Simulation summary

crystal & space group & system & method & remark & result & measured \\
\hline
MnZn3 & P4/mmm & +2.25% biaxial strain in the (100) plane, other dimensions held & revPBE & - & density of states within about 0.4 eV of the Fermi level 0.450 states/eV per atom; largest spin moment on one atom 3.243 μB & unstrained MnZn3 (α): ordered moment = 2.5 μB (for Mn, neutron diffraction) \\
Ru2TiHfO8 & P2/m, no. 10 & uniaxially strained by +2.4% along [100] & PBE & doubtful: the average over energy may be far from the value at the Fermi level itself, and can even change the other way & density of states within about 0.4 eV of the Fermi level 0.665 states/eV per atom & - \\
ScB5N6 & P-6m2, no. 187 & cell parameters taken from AlB5N6 & LDA & doubtful & density of states within about 0.4 eV of the Fermi level 0.085 states/eV per atom & - \\
MoTiN2 & Cc, no. 9 & - & PBE & - & density of states within about 0.4 eV of the Fermi level 0.412 states/eV per atom & - \\
Pb2Si6C7Ge & P3m1, no. 156 & (0001) in-plane biaxial strain of -3.6%, no out-of-plane cell relaxation & LDA & - & density of states within about 0.4 eV of the Fermi level 0.141 states/eV per atom; energy relative to the unstrained cell 41.74 meV/atom; mean in-plane stress, positive in tension -13.73 GPa & - \\
Hg & I4/mmm & - & PBEsol & - & density of states within about 0.4 eV of the Fermi level 0.187 states/eV per atom & - \\
ZnNi2La & P63/mmc, no. 194 & +2.4% biaxial strain parallel to (0001) & PBE & - & density of states within about 0.4 eV of the Fermi level 0.631 states/eV per atom & - \\
VNbTi2O8 & Pmmm, no. 47 & -1.5% biaxial strain parallel to (001) & PBE & - & density of states within about 0.4 eV of the Fermi level 0.409 states/eV per atom; spin polarisation near the Fermi level 57.54 %; largest spin moment on one atom 1.036 μB; energy relative to the unstrained cell 8.835 meV/atom; mean in-plane stress, positive in tension -8.709 GPa & - \\
Mo2WNbSe8 & P3m1, no. 156 & -3% biaxial strain parallel to (0001) & GFN1-xTB (tight binding) & - & density of states within about 0.4 eV of the Fermi level 0.299 states/eV per atom; energy relative to the unstrained cell 17.36 meV/atom; mean in-plane stress, positive in tension -5.103 GPa & - \\
ordered Zr0.25Ti0.75N & I4/mmm, no. 139 & - & PBE & - & density of states within about 0.4 eV of the Fermi level 0.442 states/eV per atom; energy relative to the P4/mmm order 5.841 meV/atom & - \\
MoWNb2Se8 & Imm2, no. 44 & -1.5% biaxial strain parallel to (010) & PBE+D3(BJ) & - & density of states within about 0.4 eV of the Fermi level 0.409 states/eV per atom; energy relative to the unstrained cell 6.400 meV/atom; mean in-plane stress, positive in tension -3.275 GPa & - \\
HgPb5Se5Te & P3m1, no. 156 & - & WC & - & density of states within about 0.4 eV of the Fermi level 0.074 states/eV per atom & - \\
Pd2TeSe & P-6m2 & at 3 GPa & r2SCAN & - & density of states within about 0.4 eV of the Fermi level 0.676 states/eV per atom & - \\
SnSi5Ge5C & Pm, no. 6 & ε = +2% along [100], all other strain components zero & GFN1-xTB (tight binding) & - & density of states within about 0.4 eV of the Fermi level 0.150 states/eV per atom; energy relative to the unstrained cell 3.123 meV/atom; uniaxial stress, positive in tension 2.263 GPa & - \\
V4TiZrSi12 & P2, no. 3 & +0.75% shear, axes [100] and [010] & PBE & - & density of states within about 0.4 eV of the Fermi level 0.367 states/eV per atom & - \\
BiSn2Cu7Ag2 & P3m1, no. 156 & - & PBEsol & - & density of states within about 0.4 eV of the Fermi level 0.248 states/eV per atom & - \\
Mo4Ti8CN3 & P-3m1, no. 164 & at 16 GPa & revPBE & - & density of states within about 0.4 eV of the Fermi level 0.820 states/eV per atom & - \\
Ni5Te8 & P-3m1 & +1.6% biaxial strain in the (11-20) plane & PBEsol & - & density of states within about 0.4 eV of the Fermi level 0.621 states/eV per atom & - \\
TiTaC & Imma & +2.25% biaxial strain in the (001) plane & PBE & doubtful: the average over energy may be far from the value at the Fermi level itself, and can even change the other way & density of states within about 0.4 eV of the Fermi level 0.604 states/eV per atom & - \\
Mn3SnO & R-3m & on the lattice of Mn3SnC & LDA & - & density of states within about 0.4 eV of the Fermi level 1.159 states/eV per atom; largest spin moment on one atom 1.970 μB & - \\
MoTaN2 & P-6, no. 174 & uniaxially strained by +3% along [11-20] & r2SCAN & - & density of states within about 0.4 eV of the Fermi level 0.420 states/eV per atom & - \\
Nb5TaN6 & C2/m, no. 12 & (001) in-plane biaxial strain of +2%, no out-of-plane cell relaxation & PBEsol & - & density of states within about 0.4 eV of the Fermi level 0.406 states/eV per atom; mean in-plane stress, positive in tension 14.90 GPa & - \\
Nb3AlC2 & P63/mmc & -1.5% uniaxial strain along [0001] & PBE+SOC & - & density of states within about 0.4 eV of the Fermi level 0.305 states/eV per atom & - \\
Hf2Zr3TaN6 & P3m1 & -4.5% biaxial strain in the (0001) plane, other dimensions held & AM05 & - & density of states within about 0.4 eV of the Fermi level 0.284 states/eV per atom; energy relative to the unstrained cell 108.5 meV/atom; mean in-plane stress, positive in tension -37.51 GPa & - \\